Simulation summary

the gas-phase reaction BiMe2(OEt) → BiMe2 + OEt / a collision-limit estimate on ωB97M(2)//PBE0-D3(BJ) (remark: not checked against measurements) / log10 of an upper bound on the high-pressure rate constant in s⁻¹ (200 °C) -9.0 / log10 of an upper bound on the high-pressure rate constant in s⁻¹ (300 °C) -4.0 / log10 of an upper bound on the high-pressure rate constant in s⁻¹ (400 °C) -0.6
gas-phase reaction MoH6 → MoH5 + H / a collision-limit estimate on ωB97M(2)//PBE0-D3(BJ) (remark: not checked against measurements) / log10 of an upper bound on the high-pressure rate constant in s⁻¹ (200 °C) -11.6 / log10 of an upper bound on the high-pressure rate constant in s⁻¹ (300 °C) -6.5 / log10 of an upper bound on the high-pressure rate constant in s⁻¹ (400 °C) -2.9